According to G0W0@ωB97X-D3(BJ)//ωB97X-D3(BJ), gaseous Mo(MeCp)(CO) (name: carbonyl(methylcyclopentadienyl)molybdenum) (remark: not checked against measurements; a ground state's spin is unsure) has a binding energy of occupied level 7 (counted from the highest, with levels of like energy grouped) of 12.5 eV, a binding energy of occupied level 8 (counted from the highest, with levels of like energy grouped) of 13.0 eV, a binding energy of occupied level 9 (counted from the highest, with levels of like energy grouped) of 13.4 eV, a binding energy of occupied level 10 (counted from the highest, with levels of like energy grouped) of 13.6 eV, a binding energy of occupied level 11 (counted from the highest, with levels of like energy grouped) of 13.7 eV and a binding energy of occupied level 12 (counted from the highest, with levels of like energy grouped) of 13.8 eV.

According to G0W0@ωB97X-D3(BJ)//ωB97X-D3(BJ), gaseous IrO2Cl (name: chlorodioxoiridium) (remark: not checked against measurements) has a binding energy of occupied level 7 (counted from the highest, with levels of like energy grouped) of 14.5 eV, a binding energy of occupied level 8 (counted from the highest, with levels of like energy grouped) of 15.3 eV, a binding energy of occupied level 9 (counted from the highest, with levels of like energy grouped) of 16.1 eV, a binding energy of occupied level 10 (counted from the highest, with levels of like energy grouped) of 16.9 eV, a binding energy of occupied level 11 (counted from the highest, with levels of like energy grouped) of 17.2 eV and a binding energy of occupied level 12 (counted from the highest, with levels of like energy grouped) of 25.7 eV.

At the G0W0@ωB97X-D3(BJ)//ωB97X-D3(BJ) level, gaseous BFI (name: fluoroiodoboron) (remark: not checked against measurements) shows a binding energy of occupied level 7 (counted from the highest, with levels of like energy grouped) of 17.4 eV, a binding energy of occupied level 8 (counted from the highest, with levels of like energy grouped) of 17.7 eV, a binding energy of occupied level 9 (counted from the highest, with levels of like energy grouped) of 20.1 eV, a binding energy of occupied level 10 (counted from the highest, with levels of like energy grouped) of 22.1 eV and a binding energy of occupied level 11 (counted from the highest, with levels of like energy grouped) of 39.1 eV.

At the G0W0@ωB97X-D3(BJ)//ωB97X-D3(BJ) level, gaseous CoClBr2 (name: dibromochlorocobalt) (remark: not checked against measurements) shows a binding energy of occupied level 7 (counted from the highest, with levels of like energy grouped) of 11.6 eV, a binding energy of occupied level 8 (counted from the highest, with levels of like energy grouped) of 11.7 eV, a binding energy of occupied level 9 (counted from the highest, with levels of like energy grouped) of 12.2 eV, a binding energy of occupied level 10 (counted from the highest, with levels of like energy grouped) of 12.2 eV, a binding energy of occupied level 11 (counted from the highest, with levels of like energy grouped) of 12.2 eV and a binding energy of occupied level 12 (counted from the highest, with levels of like energy grouped) of 12.4 eV.

According to G0W0@ωB97X-D3(BJ)//ωB97X-D3(BJ), gaseous AuO (name: gold monoxide) (remark: not checked against measurements) has a binding energy of occupied level 7 (counted from the highest, with levels of like energy grouped) of 12.6 eV, a binding energy of occupied level 8 (counted from the highest, with levels of like energy grouped) of 13.4 eV, a binding energy of occupied level 9 (counted from the highest, with levels of like energy grouped) of 13.6 eV, a binding energy of occupied level 10 (counted from the highest, with levels of like energy grouped) of 14.3 eV, a binding energy of occupied level 11 (counted from the highest, with levels of like energy grouped) of 26.9 eV and a binding energy of occupied level 12 (counted from the highest, with levels of like energy grouped) of 29.1 eV.

At the G0W0@ωB97X-D3(BJ)//ωB97X-D3(BJ) level, gaseous GeH3(tBu) (name: (tert-butyl)germane) shows a binding energy of occupied level 7 (counted from the highest, with levels of like energy grouped) of 15.3 eV, a binding energy of occupied level 8 (counted from the highest, with levels of like energy grouped) of 17.4 eV and a binding energy of occupied level 9 (counted from the highest, with levels of like energy grouped) of 19.1 eV.

According to G0W0@ωB97X-D3(BJ)//ωB97X-D3(BJ), gaseous CCl3O (name: trichloromethoxy radical) (remark: not checked against measurements) has a binding energy of occupied level 7 (counted from the highest, with levels of like energy grouped) of 12.9 eV, a binding energy of occupied level 8 (counted from the highest, with levels of like energy grouped) of 13.0 eV, a binding energy of occupied level 9 (counted from the highest, with levels of like energy grouped) of 13.3 eV, a binding energy of occupied level 10 (counted from the highest, with levels of like energy grouped) of 13.4 eV, a binding energy of occupied level 11 (counted from the highest, with levels of like energy grouped) of 13.7 eV and a binding energy of occupied level 12 (counted from the highest, with levels of like energy grouped) of 14.7 eV.

According to G0W0@ωB97X-D3(BJ)//ωB97X-D3(BJ), gaseous Hdmap (name: 1-dimethylamino-2-propanol) has a binding energy of occupied level 7 (counted from the highest, with levels of like energy grouped) of 13.7 eV, a binding energy of occupied level 8 (counted from the highest, with levels of like energy grouped) of 14.2 eV, a binding energy of occupied level 9 (counted from the highest, with levels of like energy grouped) of 14.4 eV, a binding energy of occupied level 10 (counted from the highest, with levels of like energy grouped) of 15.0 eV, a binding energy of occupied level 11 (counted from the highest, with levels of like energy grouped) of 15.7 eV and a binding energy of occupied level 12 (counted from the highest, with levels of like energy grouped) of 16.5 eV.

According to G0W0@ωB97X-D3(BJ)//ωB97X-D3(BJ), gaseous Se(NMe2) (name: (dimethylamido)selenium) (remark: not checked against measurements) has a binding energy of occupied level 7 (counted from the highest, with levels of like energy grouped) of 13.1 eV, a binding energy of occupied level 8 (counted from the highest, with levels of like energy grouped) of 13.9 eV, a binding energy of occupied level 9 (counted from the highest, with levels of like energy grouped) of 14.5 eV, a binding energy of occupied level 10 (counted from the highest, with levels of like energy grouped) of 16.0 eV, a binding energy of occupied level 11 (counted from the highest, with levels of like energy grouped) of 16.0 eV and a binding energy of occupied level 12 (counted from the highest, with levels of like energy grouped) of 16.3 eV.

At the G0W0@ωB97X-D3(BJ)//ωB97X-D3(BJ) level, gaseous ZrF3(NH2) (name: amidotrifluorozirconium) (remark: not checked against measurements) shows a binding energy of occupied level 7 (counted from the highest, with levels of like energy grouped) of 17.1 eV, a binding energy of occupied level 8 (counted from the highest, with levels of like energy grouped) of 26.6 eV, a binding energy of occupied level 9 (counted from the highest, with levels of like energy grouped) of 34.9 eV, a binding energy of occupied level 10 (counted from the highest, with levels of like energy grouped) of 35.8 eV, a binding energy of occupied level 11 (counted from the highest, with levels of like energy grouped) of 39.1 eV and a binding energy of occupied level 12 (counted from the highest, with levels of like energy grouped) of 40.0 eV.

According to G0W0@ωB97X-D3(BJ)//ωB97X-D3(BJ), gaseous Hf(NMe2)3(OAc) (name: (acetato)tris(dimethylamido)hafnium) (remark: not checked against measurements) has a binding energy of occupied level 7 (counted from the highest, with levels of like energy grouped) of 12.0 eV, a binding energy of occupied level 8 (counted from the highest, with levels of like energy grouped) of 12.5 eV, a binding energy of occupied level 9 (counted from the highest, with levels of like energy grouped) of 12.8 eV, a binding energy of occupied level 10 (counted from the highest, with levels of like energy grouped) of 13.5 eV, a binding energy of occupied level 11 (counted from the highest, with levels of like energy grouped) of 14.0 eV and a binding energy of occupied level 12 (counted from the highest, with levels of like energy grouped) of 14.6 eV.

At the G0W0@ωB97X-D3(BJ)//ωB97X-D3(BJ) level, gaseous ReCl3 (name: rhenium trichloride) (remark: not checked against measurements) shows a binding energy of occupied level 7 (counted from the highest, with levels of like energy grouped) of 12.2 eV, a binding energy of occupied level 8 (counted from the highest, with levels of like energy grouped) of 12.7 eV, a binding energy of occupied level 9 (counted from the highest, with levels of like energy grouped) of 13.1 eV, a binding energy of occupied level 10 (counted from the highest, with levels of like energy grouped) of 13.3 eV, a binding energy of occupied level 11 (counted from the highest, with levels of like energy grouped) of 13.8 eV and a binding energy of occupied level 12 (counted from the highest, with levels of like energy grouped) of 13.8 eV.